Simulation summary

Within DFT-LDA, Y2AuAlSe5 (space group P3m1) (remark: doubtful: it includes the strain energy of another functional's geometry) is found to have a heat of formation of -1.09 eV per atom.
NbLi3S4 (space group P-43m) was studied in PET-MAD-S 1.6 (machine-learned potential), where its heat of formation equals -1.32 eV per atom.